| crystal | space group | case | method | ΔEf [eV per atom] |
|---|---|---|---|---|
| Nb0.233Zr0.767C | Fm-3m | disordered solid solution | r2SCAN | -0.93 |